Computed values

Within MACE-MPA-0 (machine-learned potential), MoFe$_2$Al intermetallic (space group I4/mmm) (remark: doubtful) is found to have a formation energy per atom of -0.20 eV/atom. Within DFT (PBE), HfSnO$_4$ (hafnium tin oxide) (space group Cmmm) is found to have a formation energy per atom of -2.59 eV/atom.